First-principles data

| Crystal | Space group | Functional | Remark | E_mix (ref. Ba5Nb4O15 and Sr5Nb4O15, both P-3m1) [meV per atom] |
|---|---|---|---|---|
| barium strontium niobium oxide Ba3Sr2Nb4O15 | P3m1 | hybrid DFT (HSE06) | doubtful: the cell and its end members may not have kept one structure | 8.984 |